Calculated properties

When Mg<sub>4</sub>AuIn [I422] is calculated with PET-OMat-S (machine-learned potential), the E<sub>form</sub> is -0.22 eV atom⁻¹. When ZnGa<sub>2</sub>SiO<sub>6</sub> [P-3m1] is calculated with r²SCAN+D3(BJ)-ATM, the E<sub>form</sub> is -1.98 eV atom⁻¹. When hafnium monosulfide (HfS) [P6<sub>3</sub>mc] is calculated with MACE-MPA-0 (machine-learned potential), the E<sub>form</sub> is -1.04 eV atom⁻¹. We ran hybrid DFT (HSE06) on SrCu<sub>2</sub>Al<sub>3</sub> [P6/mmm] (remark: doubtful: it includes the strain energy of another functional's geometry) and found that its E<sub>form</sub> is -0.30 eV atom⁻¹.